{"compound": "hydrogen-passivated Si(100)-2×1 surface with one hydrogen atom on each dimer atom", "system": "etch step (*O)(*Si)(*SiH)SiH + HCl(g) → (*O)(*SiH)SiHCl + *SiH (HCl breaking the Si-Si back bond; O inserted in one of its back bonds), lateral cell size: 1.18 nm²", "method": "RPBE//r2SCAN+rVV10", "remark": "not checked against measurements", "energy change on adsorption of the intact reactant (negative if bound) [eV]": 0.03}
{"compound": "SiO2 (amorphous, OH coverage 4.1 nm⁻²)", "system": "reaction O-H* + SiMe(NMe2)3 → O-SiMe(NMe2)2* + HNMe2 (first ligand exchange), computational cell spanning 1.45 nm^2", "method": "HSE06-D3(BJ)//r2SCAN+rVV10 with a ωB97M-V cluster correction", "remark": "not checked against measurements; one patch of a glass that a learned potential made", "energy change on reactant adsorption (adsorbed minus separated) [eV]": -1.38, "ΔE from infinitely separated reactants to infinitely separated products [eV]": -1.53, "ΔE_rxn from separated reactants to products still adsorbed on the surface [eV]": -1.99, "desorption energy of the gaseous byproduct [eV]": 0.46}
{"compound": "β-Si3N4(0001) surface terminated with 6.0 F and 6.0 NH per nm²", "system": "ligand transfer F* + AlCl2(CH3) → Cl* + AlFCl(CH3), which hands Cl to a top Si atom (originally bonded to 3 N and 1 F), in-plane supercell area: 1.50 nm2", "method": "ωB97M-V//r2SCAN+rVV10 with a CCSD(T) cluster correction", "remark": "not checked against measurements", "energy of adsorption before the reaction step (negative if bound) [eV]": -0.94, "ΔE_r from isolated reactants to desorbed products [eV]": 0.38, "reaction energy to the adsorbed products, referenced to the separated reactants, excluding desorption [eV]": -0.61, "desorption energy of the product molecule [eV]": 0.99}
{"compound": "Si0.5Ge0.5(100)-(2×1):Cl (one Cl per dimer atom)", "system": "etch step (*Si)GeCl3 + H(g) → *Si• + GeHCl3(g) (H• breaking the last Ge-Si back bond, from the Ge side; once the site has reacted with 2 Cl2), at a site with one Ge that starts bonded to Cl at 2.18, Cl at 2.18, Cl at 2.20, Cl at 2.77 and Si at 2.53 Å, whose 2.53 Å bond breaks, 1.22 nm² cell", "method": "RPBE//r2SCAN+rVV10", "remark": "not checked against measurements; includes the strain of a crowded layer; one random arrangement of the alloy", "energy change on adsorption of the intact reactant (negative if bound) [eV]": 0.03, "energy of the separated products relative to the separated reactants for the best site found [eV]": -5.09}
{"compound": "Ge(100)-(2×1) with OH-Ge-Ge-H dimers, all oriented the same way along the row", "system": "reaction O-H* + InMe3 → O-InMe2* + CH4 (first ligand exchange), 1.28 nm² simulation cell", "method": "rev-vdW-DF2//r2SCAN+rVV10", "remark": "not checked against measurements", "energy of adsorption before reaction, with negative values for bound states [eV]": -0.89, "reaction energy after desorption of the gaseous product, relative to the separated reactants [eV]": -1.61, "reaction energy to the adsorbed product state, referenced to the separated reactants, before desorption [eV]": -1.78, "desorption energy E_des (gaseous product) [eV]": 0.17}
{"compound": "hydroxylated monoclinic-phase HfO2(001) at 7.6 bridging OH per nm²", "system": "reaction O-AlEt2* + H2O → O-AlEt(OH)* + C2H6 (co-reactant's ligand exchange; following O-H* + AlEt3 → O-AlEt2* + C2H6; the grafted Al is bonded to two O of the surface), computational cell spanning 1.06 nm^2", "method": "rev-vdW-DF2//r2SCAN+rVV10", "remark": "not checked against measurements", "energy change on reactant adsorption (adsorbed minus separated) [eV]": -0.90, "ΔE from infinitely separated reactants to infinitely separated products [eV]": -2.20, "ΔE_rxn from separated reactants to products still adsorbed on the surface [eV]": -2.51, "desorption energy of the gaseous byproduct [eV]": 0.30}